At the HSE06 level, rhombohedral Tl4HoTm3S8 (R-3m) (remark: 4f levels left out) shows a computed fundamental gap including spin–orbit effects of 1.73 eV.
At the HSE06 level, monoclinic Ti2TeSe3 (C2/m) shows a computed fundamental gap including spin–orbit effects of 0.00 eV.
According to r2SCAN, tetragonal Ta3Ru (P4/mmm) has a computed fundamental gap including spin–orbit effects of 0.00 eV.
According to r2SCAN, hexagonal Ca3PdSn3Ge2 (P-62m) has a computed fundamental gap including spin–orbit effects of 0.00 eV.
At the r2SCAN+rVV10 level, orthorhombic Cs2TeI (Cmcm) shows a computed fundamental gap including spin–orbit effects of 0.00 eV.
According to r2SCAN+rVV10, La6BiSe3S2 (C2/m) has a computed fundamental gap including spin–orbit effects of 0.00 eV.
At the r2SCAN level, orthorhombic Hf3AlO (Cmcm) shows a computed fundamental gap including spin–orbit effects of 0.00 eV.
According to r2SCAN, tetragonal Pd9Pt2Zn (P4/mmm) has a computed fundamental gap including spin–orbit effects of 0.00 eV.
At the HSE06 level, Ag5HgCl12 (P-1) shows a computed fundamental gap including spin–orbit effects of 1.45 eV.
At the r2SCAN+rVV10 level, orthorhombic Sr2MnGaTe5 (Cmc21) shows a computed fundamental gap including spin–orbit effects of 0.00 eV.
At the r2SCAN level, Y2Ir3AuGa4 (P-4m2) shows a computed fundamental gap including spin–orbit effects of 0.00 eV.
At the r2SCAN level, orthorhombic WNiIr2 (Pmmm) shows a computed fundamental gap including spin–orbit effects of 0.00 eV.